DFT results

formula	symmetry	functional	bulk modulus K [GPa]	expt.
CuAu-ordered GaSb0.5As0.5	P-4m2	DFT (r2SCAN)	65	-
AgCu3O2	R-3m	MACE-MPA-0 (machine-learned potential)	72	-
ZrSnO4	P21/c	rigid-ion Morse (force field)	255	-
ordered Mg0.5Cd0.5Te0.75Se0.25	C2	PET-OMat-S (machine-learned potential)	36	-
PbSbAsO6	P-31c	SevenNet-l3i5 (machine-learned potential)	99	-
HfIrSi2	Pmn2_1	PET-OMat-S (machine-learned potential)	175	-
Mg6SeTe5	P3m1	MACE-MPA-0 (machine-learned potential)	36	-
Sn3Ge2SiN8	Pm	MACE-MPA-0+D3(BJ) (machine-learned potential)	154	-
copper aluminum ditelluride (CuAlTe2)	R-3m	SevenNet-l3i5 (machine-learned potential)	59	-
zinc metasilicate (ZnSiO3)	R32	DFT (PBE)	210	ZnSiO3 (ilmenite): bulk modulus 216 GPa (K' assumed 4, static compression XRD)
ordered GaAl0.5In0.5O3	R3	PBE+D3	188	-
Ga3Te2S	C2/m	PET-MAD-S 1.6+D3(BJ) (machine-learned potential)	23	-
Pd3Pt2NiSiGe2	Pm	MACE-MPA-0 (machine-learned potential)	164	-
Al6NP2As3	Cm	PET-MAD-S 1.6 (machine-learned potential)	82	-
BiSbSTe2	Cm	MACE-MPA-0 (machine-learned potential)	9	-
In2PN	P-4m2	DFT (PBE)	81	-